| Crystal | Symmetry | Case | Method | Remark | Result |
|---|---|---|---|---|---|
| (10-10)-oriented Mo₂W₄Ta₃ surface | P-3m1 | d_slab = 7.8 Å | r2SCAN+SOC | - | surface energy 3.5 J/m² |
| AgAu₄Nb | P4/mmm | - | GGA-PBEsol | - | K0 167 GPa |
| (001)-oriented Ga₂V₂Nb surface | C2/m | d_slab = 4.8 Å | HSE03 | - | theoretical bandgap energy 0.0 eV |
| NiCuK₂F₆ | I4/mmm | Ba_{K} defect, 1/6 substitution | r²SCAN | doubtful: the cells may be in different spin or electronic states, so their differences needn't come from the stated change | cell spin magnetic moment 8 μB |
| Mg14NbGa | P-6m2 | neutral O interstitial, 32-atom cell | MS2 | - | N(E) within ~0.4 eV of EF 0.424 states/eV per atom |
| BaSr2Zn4 | Immm | - | N12 | - | N(E) within ~0.2 eV of EF 0.927 states/eV per atom |
| Cu₅Ni₃Pt₂ | P-6m2 | Au_{Ni} defect (site 2 of 2), 11.1% Au-doped | GGA-PBEsol | - | N(E) within ~0.4 eV of EF 0.905 states/eV per atom |
| InGa5Se5S | Cm | - | PET-MAD-S 1.6+D3(BJ) (machine-learned potential) | - | arithmetic mean of the Voigt and Reuss shear moduli 19.70 GPa; isotropic Young's modulus in the Voigt–Reuss–Hill (VRH) scheme 49.36 GPa; isotropic Poisson ratio (VRH) 0.253 |
| Cs2BeO2 | C2/m | (010) surface, 5.9 Å film | HSE | - | ionization potential 3.6 eV |
| cubic antiperovskite AuRb₃O | - | Vac_{O}⁰ defect, 40 atoms per supercell | B1WC | - | theoretical widest band gap in the vicinity of the Fermi level 0.389 eV; cell spin magnetic moment 0.000 μB; max. atomic spin moment ms 0.000 μB |
| GaAgMg₂S₄ | Fmm2 | - | HSE | - | cell length a 8.117 Å; unit cell dimension b 8.119 Å; c 10.76 Å; theoretical density 3.319 g/cm^3; average nearest-neighbor distance ⟨dNN⟩ 2.361 Å; average bond length from Ga to its 4 closest atoms 2.283 Å |
| (010)-oriented α-PbO₂ surface | - | d_slab = 8.9 Å | GAM | doubtful: it includes the strain energy of another functional's geometry | surface energy 0.8 J/m² |
| Al₄HgSb₄Te | Cm | - | GGA-PBEsol | - | theoretical bandgap energy 0.8 eV |
| Mg3Ga | Pmmn | Al substituting for Ga, 1 in 8 | r2SCAN+D3(BJ)-ATM | doubtful | N(E) within ~0.4 eV of EF 0.369 states/eV per atom |
| Al₂Cu₃Ag₂ | R3m | Ag_{Al}⁰ defect (next to 6 Al and 6 Cu), 28 atoms per supercell | r²SCAN | - | largest displacement of a host atom 0.090 Å |
| VMg₅O₆ | C2/m | N_{O} defect (site 2 of 2), 1/18 substitution | r2SCANh | - | theoretical widest band gap in the vicinity of the Fermi level 1.440 eV; theoretical occupied-unoccupied gap 1.440 eV; cell spin magnetic moment 8 μB; max. atomic spin moment ms 2.386 μB |